compound  symmetry  case  theory  remark  result
zinc-blende GaSb  F-43m  interstitial Cu  r²SCAN+rVV10  the guest may have taken a host atom's site  copper Bader net charge at a total defect charge of -1 -0.07 e
CuCl2(001)  -  top Cu atom (originally bonded to 4 Cl) carrying 2 N2H4, 1.67 nm² cell  r²SCAN+rVV10  a lower magnetic state may exist; a state may be metastable  q_Bader(Cu) 1.00 e; net Bader charge of all ligands 0.50 e; distance the Cu atom is displaced outwards 2.68 Å; minimum bond length of the Cu atom to the surface 2.31 Å; residual coordination number of the Cu atom to the surface 2
GaN  -  Cu at the Ga position  r²SCAN  -  copper Bader net charge at a total defect charge of +1 1.10 e; copper Bader net charge at a total defect charge of 0 1.05 e; copper Bader net charge at a total defect charge of -1 0.92 e; copper Bader net charge at a total defect charge of -2 0.59 e
rhombohedral BaTiO3  -  Cu interstitial  r²SCAN  -  copper Bader net charge at a total defect charge of +3 1.19 e; copper Bader net charge at a total defect charge of +2 1.04 e; copper Bader net charge at a total defect charge of +1 0.69 e
wurtzite CdS  -  Cu interstitial  r²SCAN+rVV10  -  copper Bader net charge at a total defect charge of +1 0.44 e
4H-SiC  -  Cu at the C position, lattice site of multiplicity 2 and Wyckoff letter a, bonded to 4 Si, bond lengths averaging 1.89 Å  r²SCAN  this charge state isn't settled  copper Bader net charge at a total defect charge of +1 -1.19 e; copper Bader net charge at a total defect charge of 0 -1.56 e; copper Bader net charge at a total defect charge of -1 -1.78 e
rutile SnO2  P42/mnm  interstitial Cu  r²SCAN  -  copper Bader net charge at a total defect charge of +2 1.12 e; copper Bader net charge at a total defect charge of +1 0.71 e
Cu(111) + adatom  -  added Cu atom (originally bonded to 3 Cu) carrying 2 Cl and 1 PMe3, 1.37 nm^2 surface supercell  r²SCAN+rVV10  a ligand lies nearer to the terrace than to the adatom; a state may be metastable  q_Bader(Cu) 0.33 e; net Bader charge of all ligands -0.91 e; distance the Cu atom is displaced outwards 0.11 Å; minimum bond length of the Cu atom to the surface 2.43 Å; residual coordination number of the Cu atom to the surface 3